Simulation summary

RPBE//rev-vdW-DF2 run on Ni(EtCp)2 adsorbed on Al-terminated NiAl(100) (remark: the same calculation in rev-vdW-DF2 missed its lab check) finished: adsorption energy ΔE_ads (exothermic negative) = -0.67 eV, formation energy relative to Ni(s), CH4(g) and H2(g) = 16.33 eV
RPBE//rev-vdW-DF2 run on CH3(ads) on Ru(0001) at a preadsorbed TMM coverage of 2.9 nm⁻², 1.02 nm² cell, tmm: trimethylenemethane (remark: the same calculation in rev-vdW-DF2 missed its lab check on clean surfaces) finished: adsorption energy ΔE_ads (exothermic negative) = -0.76 eV, change in E_ads with respect to the pristine surface (positive = less strongly bound) = 1.03 eV
optB88-vdW//rev-vdW-DF2 run on Mo(PhEt)2 adsorbed on Mo(110) precovered with 9.1 CO per nm², 1.75 nm² cell, PhEt: ethylbenzene (remark: the same calculation in rev-vdW-DF2 missed its lab check on clean surfaces; includes a transfer of charge that depends on the cell, and is probably overstated) finished: adsorption energy ΔE_ads (exothermic negative) = -2.36 eV
vdW-DF2 run on trisilylamine adsorbed on bare Ni(111), coverage 1.20 per nm², intact (remark: the same calculation in r2SCAN+rVV10 missed its lab check; at best metastable, as a reacted form is lower in r2SCAN+rVV10) finished: adsorbate binding energy E_b (more negative = stronger binding) = -0.59 eV
rev-vdW-DF2//r²SCAN+rVV10 run on Sc(MeCp)3 adsorbed on α-cristobalite SiO2(101) with 4.9 single silanols per nm², associative (non-dissociative) adsorption at 0.61 nm⁻² (remark: the same calculation in r2SCAN+rVV10 missed its lab check; partly dissociated, with a bond stretched by over 18%) finished: adsorbate binding energy E_b (more negative = stronger binding) = -1.08 eV
RPBE//rev-vdW-DF2 run on N2O adsorbed on PF3-precovered Ir(111) with 2.9 PF3 per nm², lateral cell area: 1.03 nm² (remark: the same calculation in rev-vdW-DF2 missed its lab check on clean surfaces) finished: adsorption energy ΔE_ads (exothermic negative) = 0.27 eV, change in E_ads with respect to the pristine surface (positive = less strongly bound) = 0.01 eV
rev-vdW-DF2 run on SiH3CH3 adsorbed on Si-terminated PtSi(011) (axes b < a < c) precovered with 3.8 CH3 per nm², 1.58 nm² cell (remark: this method missed its lab check on clean surfaces) finished: adsorption energy ΔE_ads (exothermic negative) = -0.33 eV, change in E_ads with respect to the pristine surface (positive = less strongly bound) = -0.03 eV
rev-vdW-DF2 run on Ru(EtCp)2 adsorbed on bare TiN(111), ending in Ti, associative (non-dissociative) adsorption at 0.68 nm⁻² (remark: the same calculation in r2SCAN+rVV10 missed its lab check; partly dissociated, with a bond stretched by over 18%; at best metastable, as a reacted form is lower in r2SCAN+rVV10) finished: adsorbate binding energy E_b (more negative = stronger binding) = -6.04 eV